Simulation summary

clean Ru(0001), surface Ru atom (bonded to 9 Ru, and to Cl of the adsorbate; level with the adsorbate-free surface's top heavy atom; one of 5 alike) beside reacted WOCl4 (split into Cl3OW (on Ru) and Cl (on Ru)), adsorbate coverage of 0.99 per nm² / r²SCAN+rVV10 (remark: other products may be lower) / minimum Ru–Ru bond length 2.56 Å / max. Ru-Ru bond distance 2.73 Å / Ru–Cl(ads) bond length 2.51 Å